DFT results

ScAg₅As in P4/mmm | PBEsol | bulk modulus K 95 GPa
LiMgPdSn-type TiFeCoAl | PBEsol | bulk modulus K 207 GPa
Y₄Rh₃Pt in P4/mmm | PET-MAD-S 1.6 (machine-learned potential) | bulk modulus K 101 GPa
FeCo6Ge in P-6m2 | LDA | bulk modulus K 234 GPa
RbFeF6 in R-3 | PBEsol | bulk modulus K 16 GPa
CdTa₂Mo in P4/mmm | PET-MAD-S 1.6 (machine-learned potential) | bulk modulus K 146 GPa
TaRuGe in P-6m2 | WC | bulk modulus K 236 GPa
NaMgScI6 in P312 | PBEsol | bulk modulus K 16 GPa
Ga₂Al₂P₃Sb in R3m | PBEsol | bulk modulus K 71 GPa
Mg₂Be₃Se₄Te in Imm2 | MACE-MPA-0 (machine-learned potential) | bulk modulus K 62 GPa
Ti₃ZrBi₂P₂ in P3m1, in the Hf₃ZrBi₂P₂ lattice | r2SCAN | bulk modulus K 72 GPa
TaRuFeTl in F4̄3m | MACE-MPA-0 (machine-learned potential) | bulk modulus K 199 GPa
HfSe in P6₃/mmc | PBEsol | bulk modulus K 141 GPa
C₁₀H₈N₂O₂Te in P1̄ | rVV10 | bulk modulus K 15 GPa
Pt₃Se₄ in C2/m | PBEsol | bulk modulus K 95 GPa
Fe3Pb2 in R-3m | MACE-MPA-0 (machine-learned potential) | bulk modulus K 61 GPa